Simulation summary

r2SCAN+rVV10 on rescaled PBEsol geometries gives (0001) cleavage through a layer of interstitial He in Co (P63/mmc, #194) (4.78 He per nm² or 1 per 4 primitive cells of the plane, neutral cell, cut between atomic planes 1.98 Å apart) (remark: not checked against measurements) a change in the rigid work of separation per He atom (from the pure crystal's) of -2.05 eV, a peak traction (in rigid separation, estimated at PBEsol's peak opening) of 24.0 GPa and a relative change in the peak traction (from the pure crystal's, estimated at PBEsol's peak opening) of -34.9 %.